First-principles data

[r2SCAN on r2SCAN+rVV10 geometries] hydroxylated α-cristobalite SiO2(101) (single silanols, 4.9 OH/nm²), Hf atom (in C2H8AlHfO3; bonded to 3 O, and to 2 O of the surface) of the adsorbed product of the step Hf-O-H* + AlMe3 → Hf-O-AlMe2* + CH4 (earlier: HfCl4 binds at O-H and loses Cl as HCl, then H2O replaces the grafted group's Cl with OH, releasing HCl (three times)), coverage 0.61 per nm² (remark: the product may have lower forms): Bader charge of Hf (ground state) = 2.61 e, Bader charge of Hf (with the core hole, counting its charge) = 2.77 e, adsorbate's gain of Bader electrons with the core hole (which overstates the charge transfer) = 0.33
[PBEsol] WSi2, [1-10] step on the (110) surface, C11b structure, unreconstructed, one layer high, from the vicinal (3 3 -2) surface with terraces 11.7 Å wide, second lowest-energy edge termination in PBEsol at midway chemical potentials, whose least coordinated atom is Si with 5 neighbours, stoichiometric: lowering of the step energy by relaxation (per period) = 324 meV, number of missing neighbours per period (within 3.13 Å, beyond the terraces') = 4, step period = 4.53 Å, step height = 2.27 Å